Calculated properties

gas-phase ligand exchange between WOF4 and SiH3N(CH3)2 to form WO(N(CH3)2)F3 and SiH3F by ωB97X-D3(BJ) -> distance between the W and F atoms of the reacting bond in the first reactant 1.85 Å, first-reactant Mayer bond order for the W–F bond that undergoes reaction 1.02, W Hirshfeld charge (first reactant) 1.01 e, R_Si–N (reacting bond in reactant 2) 1.72 Å, Mayer bond order of the reacting Si-N bond in the second reactant 1.11, Hirshfeld partial charge on the Si atom of the second reactant 0.34 e
reactant adduct of the vapor-phase abstraction step WF6 + GeH3 → WF5 + GeH3F, S = 1/2 by ωB97X-D3(BJ) -> r(W–F) of the scissile bond 1.84 Å, W-F MBO (bond broken on reaction) 1.07, separation of the germanium and fluorine atoms between which the reaction forms a bond 3.42 Å, germanium-fluorine bond order from Mayer analysis for the bond that the reaction forms 0.00
reactant-complex minimum on the gas-phase potential energy surface for the silylation WOF4 + SiH2Cl2 → WO(SiHCl2)F3 + HF, calculated as a singlet by ωB97X-D3(BJ) -> r(W–F) of the scissile bond 1.87 Å, W-F MBO (bond broken on reaction) 0.93, r(H–Si) of the scissile bond 1.47 Å, H-Si MBO (bond broken on reaction) 0.95, separation of the tungsten and silicon atoms between which the reaction forms a bond 3.84 Å, tungsten-silicon bond order from Mayer analysis for the bond that the reaction forms 0.00